Computed values

compound  symmetry  system  theory  result
TiAlRu2  P4/mmm  -  DFT-PBEsol  electronic density of states near the Fermi level (within about 0.2 eV) 0.630 states/eV per atom; average band velocity magnitude at EF 3.850 10⁵ m/s; polarization-averaged intraband plasma energy 5.138 eV; basal-plane Drude plasma energy ħω_p 5.360 eV; c-axis unscreened plasma energy 4.660 eV; ρ0λ averaged over transport directions 9.757 10⁻¹⁶ Ω m²
Ba-122 (BaFe2As2)  -  +1.6% uniaxial strain along [001], other dimensions held  DFT-PBEsol  electronic density of states near the Fermi level (within about 0.2 eV) 0.654 states/eV per atom; strain energy Es 1.476 meV per atom; applied uniaxial stress (σ > 0 for tension) 1.494 GPa